DFT results

DFT-r2SCAN run on SrLaPt2P2 (space group P-3m1) finished: lattice constant a = 4.174 Å, lattice constant c = 8.595 Å, density = 8.692 g/cm³, mean distance to the nearest neighbour = 2.680 Å, shortest distance between two atoms = 2.410 Å
DFT-r2SCAN run on Ir12 Mo1 Ta11 (space group Cm) finished: lattice constant a = 9.657 Å, lattice constant b = 5.698 Å, lattice constant c = 13.75 Å
DFT-r2SCAN run on LaAg2Sn (space group P63/mmc) finished: lattice constant a = 4.813 Å, lattice constant c = 9.637 Å, density = 8.133 g/cm³, mean distance to the nearest neighbour = 2.982 Å, shortest distance between two atoms = 2.923 Å
DFT-r2SCAN run on Ca2 Ga1 Ir1 Rh1 (space group C2) finished: lattice constant a = 9.763 Å, lattice constant b = 5.709 Å, lattice constant c = 3.996 Å, density = 7.272 g/cm³, mean distance to the nearest neighbour = 2.711 Å, mean distance from Ga to its 4 nearest neighbours = 2.522 Å
r2SCAN+D3(BJ) run on As1 S2 Sb2 (space group C2/m), Nb substitutional on Sb (NbSb) (3-fold site), 1 of 12 replaced finished: lattice constant a = 10.52 Å, lattice constant b = 3.994 Å, lattice constant c = 11.87 Å, mean distance from the doped site to its 3 nearest neighbours = 2.674 Å, change in volume per atom = -5.220 %
DFT-r2SCAN run on Cu3 Ni1 O6 (space group Cmmm) finished: lattice constant a = 7.140 Å, lattice constant b = 9.493 Å, lattice constant c = 2.875 Å
DFT-r2SCAN run on Ge3 Si1 Sn1 (space group R3m), P substitutional on Sn (PSn) (site 1 of 2), 1 of 6 replaced finished: lattice constant a = 4.068 Å, lattice constant c = 50.35 Å, mean distance from the doped site to its 4 nearest neighbours = 2.401 Å, change in volume per atom = -1.847 %
DFT-r2SCAN run on Se3 Te5 Zn8 (space group Cm) finished: lattice constant a = 28.54 Å, lattice constant b = 4.202 Å, lattice constant c = 7.273 Å, β of the conventional cell = 104.8 °
DFT-r2SCAN run on Ga8 N3 P3 Sb2 (space group Cm) finished: lattice constant a = 24.75 Å, lattice constant b = 3.698 Å, lattice constant c = 7.016 Å, β of the conventional cell = 105.6 °
DFT-r2SCAN run on Al1 La2 Si1 (space group Pmc2_1) finished: lattice constant a = 4.162 Å, lattice constant b = 6.146 Å, lattice constant c = 8.626 Å
DFT-r2SCAN run on Cd1 S3 Se1 Zn3 (space group Pmm2), As substitutional on Se (AsSe), 1 of 4 replaced finished: lattice constant a = 3.918 Å, lattice constant b = 3.888 Å, lattice constant c = 11.38 Å, mean distance from the doped site to its 4 nearest neighbours = 2.408 Å, change in volume per atom = -0.101 %
DFT-r2SCAN run on Hf1 In1 Nb1 (space group I4mm) finished: lattice constant a = 3.566 Å, lattice constant c = 9.638 Å, density = 10.47 g/cm³, mean distance to the nearest neighbour = 2.959 Å, shortest distance between two atoms = 2.954 Å
DFT-r2SCAN run on Ti3Nb2C2N3 (space group I4/mmm), O substituting for N (next to 2 Nb and 4 Ti), 1 in 15 finished: lattice constant a = 3.077 Å, lattice constant c = 21.77 Å, mean distance from the doped site to its 6 nearest neighbours = 2.329 Å, change in volume per atom = 0.412 %
r2SCAN+D3(BJ) run on Bi3 S4 (space group C2/m) (remark: doubtful: the k-mesh, or the interpolation on it, may be too coarse) finished: lattice constant a = 7.532 Å, lattice constant b = 3.972 Å, lattice constant c = 12.32 Å
DFT-r2SCAN run on Ca1 Ga2 Ge2 Sr2 (space group Immm) finished: lattice constant a = 4.163 Å, lattice constant b = 4.699 Å, lattice constant c = 18.93 Å
DFT-r2SCAN run on Cr1 La1 N4 Zr2 (space group P2_1/m), O substitutional on N (ON) (next to 1 Cr), 1 of 16 replaced finished: lattice constant a = 3.297 Å, lattice constant b = 11.09 Å, lattice constant c = 5.873 Å, mean distance from the doped site to its nearest neighbour = 1.929 Å, change in volume per atom = -0.195 %
DFT-HSE06 run on La3 O6 Y1 (space group R-3), P substitutional on O (PO) (site 1 of 2), 1 of 24 replaced finished: lattice constant a = 10.20 Å, lattice constant c = 11.85 Å, mean distance from the doped site to its 4 nearest neighbours = 2.793 Å, change in volume per atom = 2.173 %
DFT-r2SCAN run on kotulskite (palladium monotelluride) (space group P6_3/mmc) finished: lattice constant a = 4.185 Å, lattice constant c = 5.735 Å, density = 8.935 g/cm³, mean distance to the nearest neighbour = 2.810 Å, mean distance from Te to its 6 nearest neighbours = 2.810 Å; vs measured: a = 4.14 Å (NiAs type), density 9.18 g/cm³ (kotulskite, nickeline type)
DFT-r2SCAN run on WPd9Zn2 (space group P4/mmm), Au substituting for Pd (site 3 of 4), 5.56% Au finished: lattice constant a = 3.893 Å, lattice constant c = 11.69 Å, mean distance from the doped site to its 12 nearest neighbours = 2.778 Å, change in volume per atom = 0.667 %
DFT-r2SCAN run on Pd5Al6 (space group C2/m) finished: lattice constant a = 7.442 Å, lattice constant b = 12.67 Å, lattice constant c = 4.245 Å, density = 7.009 g/cm³, mean distance to the nearest neighbour = 2.585 Å, β of the conventional cell = 124.8 °
DFT-r2SCAN run on Al2 Pd1 (space group Fm-3m), Cd substitutional on Pd (CdPd), 1 of 16 replaced finished: lattice constant a = 5.925 Å, mean distance from the doped site to its 8 nearest neighbours = 2.720 Å, change in volume per atom = 1.171 %
DFT-r2SCAN run on Pb2SeS (space group P4/nmm), Ag substituting for Pb (next to 1 S and 5 Se), 1 in 16 finished: lattice constant a = 4.259 Å, lattice constant c = 12.07 Å, mean distance from the doped site to its 6 nearest neighbours = 2.948 Å, change in volume per atom = -2.703 %
DFT-r2SCAN run on Ga1 Sc6 Zn1 (space group Amm2) finished: lattice constant a = 4.987 Å, lattice constant b = 6.255 Å, lattice constant c = 10.84 Å, density = 3.978 g/cm³, mean distance to the nearest neighbour = 3.029 Å, mean distance from Zn to its 12 nearest neighbours = 3.087 Å
DFT-r2SCAN run on Mo1 N4 Ta1 W2 (space group P-6m2) finished: lattice constant a = 2.860 Å, lattice constant c = 11.54 Å, density = 14.23 g/cm³, mean distance to the nearest neighbour = 2.181 Å, shortest distance between two atoms = 2.157 Å
DFT-r2SCAN run on Ge4 In1 La2 Pt3 (space group P-4m2) finished: lattice constant a = 4.372 Å, lattice constant c = 10.60 Å
DFT-r2SCAN run on La2AgZn3Ga4 (space group P-4m2) finished: lattice constant a = 4.343 Å, lattice constant c = 10.56 Å
DFT-r2SCAN run on Au2 Mo1 Ni1 (space group P4mm) finished: lattice constant a = 2.765 Å, lattice constant c = 7.923 Å, density = 15.03 g/cm³, mean distance to the nearest neighbour = 2.647 Å, shortest distance between two atoms = 2.557 Å
DFT-r2SCAN run on Al3 Cu4 W1 (space group P4/mmm) finished: lattice constant a = 2.856 Å, lattice constant c = 12.70 Å, density = 8.320 g/cm³, mean distance to the nearest neighbour = 2.536 Å, shortest distance between two atoms = 2.483 Å
DFT-r2SCAN run on Ba1 C1 F1 (space group C2/m), As substitutional on C (AsC), 1 of 8 replaced finished: lattice constant a = 7.826 Å, lattice constant b = 4.386 Å, lattice constant c = 7.791 Å, mean distance from the doped site to its nearest neighbour = 1.744 Å, change in volume per atom = 3.098 %
DFT-PBEsol run on Ni3Cu2Ga (space group P-3m1), Ag substituting for Cu, 1 in 12 finished: lattice constant a = 3.989 Å, lattice constant c = 4.898 Å, mean distance from the doped site to its 14 nearest neighbours = 2.645 Å, change in volume per atom = 1.446 %
DFT-PBEsol run on Al3 Co3 Ni1 (space group R3m) finished: lattice constant a = 2.638 Å, lattice constant c = 41.79 Å
HSE06+D3 run on strontium iodide (space group R-3m), Br substitutional on I (BrI) (site 2 of 2), 1 of 16 replaced finished: lattice constant a = 4.786 Å, mean distance from the doped site to its 3 nearest neighbours = 3.082 Å, change in volume per atom = -1.202 %